Simulation summary

rev-vdW-DF2 run on BHOC(CH3)(CHC(CH3)(O))(a) → BOC(CH3)(CHC(CH3)(O))(a) + H(a) on platinum(111) (remark: the saddle has no imaginary mode on a rigid slab) finished: B–H distance in the transition state, breaking bond = 1.28 angstrom, net QTAIM charge on the adsorbate in the transition state = 0.21 e, ZPE difference between transition state and initial state = -0.06 eV